Calculated properties

When K4SSe in R-3m is calculated with DFT (PBEsol) (remark: doubtful), the hole effective mass (harmonic mean over directions) is 2.962 m₀.

When Cd₃CuPt₄ in I4/mmm is calculated with DFT (PBEsol), the elastic stiffness constant C33 is 220.9 GPa, the elastic stiffness constant C44 is 77.42 GPa, the Poisson's ratio from the Hill-averaged bulk and shear moduli is 0.357, the longitudinal sound velocity vl (polycrystalline) is 4.068 km/s, the polycrystalline transverse sound velocity is 1.918 km/s and the Debye temperature from elastic constants is 256.1 K.